Calculated properties

With r2SCAN, we obtain for oP10-chromium tetraboride a shear modulus of elasticity of 280 GPa and a Young modulus of 632 GPa.
With r2SCAN, we obtain for MgP2O6 [C2/c] a shear modulus of elasticity of 58 GPa and a Young modulus of 142 GPa.
With r²SCAN+U, we obtain for Co2 Cu1 O8 P2 [P2_1/c, no. 14] a shear modulus of elasticity of 30 GPa and a Young modulus of 81 GPa.
With r²SCAN+rVV10, we obtain for cesium scandium sulfide (Cs6ScS4) [P6_3mc, no. 186] a shear modulus of elasticity of 9 GPa and a Young modulus of 22 GPa.
With r²SCAN+rVV10, we obtain for Al4 As4 Se1 Zn1 [R3m, no. 160] a shear modulus of elasticity of 41 GPa and a Young modulus of 105 GPa.
Calculations on L12 Fe3Ga [Pm-3m, no. 221] with r2SCAN yield a shear modulus of elasticity of 62 GPa and a Young modulus of 166 GPa.
Calculations on gallium(I) selenide [P-3m1, no. 164] with r²SCAN+rVV10 yield a shear modulus of elasticity of 31 GPa and a Young modulus of 77 GPa.
With r2SCAN, we obtain for hafnium titanium nitride (HfTiN) [Cmmm, no. 65] a shear modulus of elasticity of 114 GPa and a Young modulus of 290 GPa.
With r²SCAN+rVV10, we obtain for lithium magnesium gallium selenide (LiMg2GaSe4) [Pmn2_1, no. 31] a shear modulus of elasticity of 17 GPa and a Young modulus of 46 GPa.
With r2SCAN, we obtain for B2 K3 O12 Ta3 [P-62m, no. 189] a shear modulus of elasticity of 65 GPa and a Young modulus of 172 GPa.
Calculations on yttrium thorium cobalt boride (YThCo4B4) [P4/mmm, no. 123] with r2SCAN yield a shear modulus of elasticity of 114 GPa and a Young modulus of 279 GPa.
Calculations on B1 calcium oxide with r²SCAN+U+rVV10 yield a shear modulus of elasticity of 84 GPa and a Young modulus of 204 GPa. Experimentally, it has a shear modulus of 81.4 GPa (rock salt, 298 K, Hill average of single-crystal constants, ultrasonic pulse) and a Young's modulus of 181 GPa (polycrystal, 273 K).
Calculations on calcium palladium oxide (Ca2Pd3O8) [C2/m, no. 12] with r²SCAN+rVV10 yield a shear modulus of elasticity of 46 GPa and a Young modulus of 124 GPa.
With r²SCAN+rVV10, we obtain for zinc gallium tin antimonide (ZnGaSnSb3) [C222_1, no. 20] a shear modulus of elasticity of 29 GPa and a Young modulus of 74 GPa.
Calculations on Sc6SbSe4 [C2/m] with r2SCAN yield a shear modulus of elasticity of 40 GPa and a Young modulus of 102 GPa.
With r2SCAN, we obtain for Mo3Mn3C [Fd-3m] a shear modulus of elasticity of 125 GPa and a Young modulus of 305 GPa.